DFT results

zinc-blende GaP (F-43m), N on P's site next to a vacancy of Ga, charge -1, spin 1, about C3v symmetry, nucleus: P with 4 Ga at 2.36 to 2.37 Å, 3.92 Å from the atom with the most spin, mean of 3 alike by HSE06 (remark: the isotropic part lacks core polarization) -> isotropic ³¹P hyperfine coupling constant 10.9 MHz, ³¹P dipolar HFC A_dip (A∥ = A_iso + 2A_dip) 6.14 MHz
zinc-blende InP (F-43m), P on In's site next to P on In's site, charge +1, spin 1/2, about C1 symmetry, nucleus: P with 1 P at 2.23 Å and 3 In at 2.59 to 2.64 Å, 4.1 Å from the atom with the most spin by r²SCAN on HSE06 geometries (remark: this charge is never the stable one; the isotropic part lacks core polarization) -> isotropic ³¹P hyperfine coupling constant 96.6 MHz, ³¹P dipolar HFC A_dip (A∥ = A_iso + 2A_dip) 19.3 MHz
wurtzite GaN (P63mc), Li on Ga's site next to P on N's site, charge -1, spin 1/2, about C3v symmetry, nucleus: P with 3 Ga at 2.24 Å and 1 Li at 2.37 Å, part of the defect and with the most spin by DD-PBE0 on HSE06 geometries (remark: the isotropic part lacks core polarization) -> isotropic ³¹P hyperfine coupling constant 553 MHz, ³¹P dipolar HFC A_dip (A∥ = A_iso + 2A_dip) 193 MHz
β-SiC, B(C)–P(Si) complex, 3C polytype, charge +1, spin 1/2, about Cs symmetry, nucleus: P with 3 C at 1.83 Å and 1 B at 1.86 Å, part of the defect, 1.86 Å from the atom with the most spin by HSE06 (remark: probably depends on the cell's size; the isotropic part lacks core polarization) -> isotropic ³¹P hyperfine coupling constant -45.7 MHz, ³¹P dipolar HFC A_dip (A∥ = A_iso + 2A_dip) -1.39 MHz